r2SCAN+rVV10 run on Rb₃Tl₄Br₇ in #65 finished: theoretical density = 6.03 g/cm³, decomposition energy (negative if stable) = 2 meV per atom, crystal binding energy relative to isolated atoms = 2.97 eV per atom